First-principles data

Crystal, Symmetry, System, Functional, Result
monoclinic cesium trichlorostannate, -, "(011)-oriented surface, terminated by Cl over Sn, Cl and Sn", r²SCAN+rVV10, surface energy σ 0.2 J m⁻²
sodium cadmium arsenide (NaCdAs), No. 62, "Mg replacing Na (Mg(Na)), at the chemical potential limit most favorable to the defect", r²SCAN with HSE06 band edges, defect formation energy E^f for a mid-gap Fermi level 0.37 eV